Relaxed structures from a DFT study of the gas-phase oxidative addition RhCl(PF3) + GeH4 → RhH(GeH3)Cl(PF3)

They can include metastable forms and fragments. Learned potentials proposed many of the starting structures.

A free molecule (1 Cl, 3 F, 1 Ge, 4 H, 1 P and 1 Rh atoms, singlet), relaxed in ωB97X-D3(BJ):
11
pbc="F F F"
Rh 0.412 -1.214 0.142
Cl 2.526 -1.973 0.281
F -2.044 0.416 1.359
P -1.586 -0.488 0.175
F -2.741 -1.536 0.222
F -2.114 0.381 -1
Ge 1.208 1.012 0.037
H 0.069 2.002 -0.269
H 1.77 1.303 1.436
H 2.282 1.118 -1.047
H 0.217 -1.023 -1.338

An intermediate (1 Cl, 3 F, 1 Ge, 4 H, 1 P and 1 Rh atoms, triplet), relaxed in ωB97X-D3(BJ):
11
pbc="F F F"
Rh 0.062 0.076 1.154
Cl 1.523 0.806 2.793
F -2.114 -2.27 0.437
P -1.734 -0.776 0.192
F -3.135 -0.136 0.447
F -1.783 -0.792 -1.374
Ge 1.494 0.643 -0.775
H 1.135 0.419 -2.244
H 0.326 1.525 -0.085
H 1.364 -0.766 0.009
H 2.863 1.272 -0.553
